Calculated properties

PtNiGe2(1 1 -1) slab (P21/m) by DFT (r2SCAN) (remark: on (11−1), O next to Ni, H to Pt) -> kinetic barrier to dissociative adsorption of H2O gas with the r2SCAN meta-GGA 0.51 eV, activation barrier Ea for H2O(ads) dissociation calculated with the r2SCAN functional 1.04 eV, H2O dissociation TS energy (r2SCAN) 0.511 eV
BiRbSiS4 (P21/c) by G0W0 with spin-orbit coupling -> theoretical band gap 2.83 eV
InSb2Se(1 1 0) slab (P4/mmm) by r²SCAN+rVV10 -> surface energy γ 0.39 J/m^2
GaNiHf4(1 1 1) slab (P4/mcc) by DFT (r2SCAN) -> surface energy γ 2.10 J/m^2